DFT results

* cubic Ar2FeScF6 (space group Fm-3m): r²SCAN+U mean atomic volume 13.4 Å³/atom
* monoclinic lanthanum iron molybdenum oxide La2FeMoO6 (space group P21/c): r²SCAN net spin moment 0.20 Bohr magnetons per atom
* SmZn2 (space group Imma): GGA-PBE shear modulus G 27 GPa, modulus of elasticity 70 GPa
* TaO2Cl2 (space group C2/c): r²SCAN+rVV10 crystallographic density Dx 5.13 g/cm3, E_compound − E_competing phases 20 meV/atom, crystal binding energy relative to isolated atoms 5.51 eV per atom
* NpTeSe (space group Immm): r²SCAN+rVV10 crystallographic density Dx 8.66 g/cm3, E_compound − E_competing phases -26 meV/atom, crystal binding energy relative to isolated atoms 4.86 eV per atom, electronic density of states at the Fermi level N(EF) 0.39 per eV per atom
* monoclinic iron cobalt germanide Fe5CoGe6 (space group P2/m): r²SCAN net spin moment 0.00 Bohr magnetons per atom
* Ni2ScSbO6 (space group R3): spin-polarised G₀W₀@r²SCAN (with PBE+U's spin-orbit coupling added) energy separation between spin-up and spin-down conduction band minima from single-shot GW on r2SCAN with SOC 0.00 eV, fundamental gap from one-shot GW on top of r2SCAN with SOC included 3.92 eV, E(lowest empty d) − E_CBM (G₀W₀/r²SCAN + SOC) 0.56 eV
* monoclinic cesium copper gold sulfide Cs2CuAuS2 (space group C2/m): r²SCAN calculated minimum direct band gap 2.10 eV
* orthorhombic Ti-V-Ni compound TiVNi (space group Cmcm): r²SCAN crystallographic density Dx 6.43 g/cm3, E_compound − E_competing phases 48 meV/atom, crystal binding energy relative to isolated atoms 4.89 eV per atom, electronic density of states at the Fermi level N(EF) 1.13 per eV per atom
* EuAs2O4 (space group Aea2): r²SCAN mean atomic volume 16.0 Å³/atom
* orthorhombic Mg2SiN3 (space group Cmc21): r²SCAN crystallographic density Dx 2.88 g/cm3, E_compound − E_competing phases 208 meV/atom, crystal binding energy relative to isolated atoms 4.70 eV per atom, electronic density of states at the Fermi level N(EF) 0.19 per eV per atom
* rhombohedral barium iron platinum oxide Ba2FePtO6 (space group R-3m): r²SCAN mean atomic volume 13.6 Å³/atom